- PtPS (Pbcn): r²SCAN+rVV10 mean electron mass 1.10 electron masses
- K3IrO5 (P3121): DFT-r2SCAN mean electron mass 11.00 electron masses